DFT results

formula	system	method	remark	shortest edge of the pseudocubic cell [Å]	middle edge of the pseudocubic cell [Å]	longest edge of the pseudocubic cell [Å]
vacancy-compensated Lu-doped Hf0.5Zr0.5O2 in the antipolar Pbca structure, 6.25% Lu on cation sites, 1.56% V_O on O sites	zero external stress, random alloy modelled by one Hf15Zr15Lu2O63 SQS	LDA	not checked against measurements	4.979	5.039	5.199
monoclinic (P21/c) ZrO2 with Sn on 12.5% of the cation sites	stress-free, one quasi-random Zr28Sn4O64 cell	HSE	not checked against measurements	5.146	5.164	5.352